| formula | space group | system | method | calculated energy band gap [eV] | experiment |
|---|---|---|---|---|---|
| CsRbLiAlH6 | P3m1 | - | DFT (LDA) | 2.15 | - |
| rock-salt barium monoxide | - | (001) in-plane biaxial strain of +0.5% | hybrid DFT (HSE06) | 3.24 | unstrained BaO (NaCl structure, Fm-3m): band gap = 3.98 eV (2 K, direct, at X) |
| GaAlAsSb | P3m1 | (0001) in-plane biaxial strain of -3.6% | hybrid DFT (HSE06) | 0.73 | - |
| SnPtS2Se2 | P-3m1 | (0001) in-plane biaxial strain of -1% | r2SCAN+rVV10 | 0.55 | - |